Simulation summary

CH3Br adsorbed on Si-terminated NbSi2(10-12); rev-vdW-DF2; shortest adsorbate-to-substrate Br–Nb bond distance 2.88 Å; d(C–H) in the adsorbate 1.09 Å; d(C–Br) in the adsorbate 1.98 Å